Task: estimate the DFT (PBEsol) result for Na2Pt2B in P4/mbm, No. 127.
Answer: net magnetic moment 0.00 μB per atom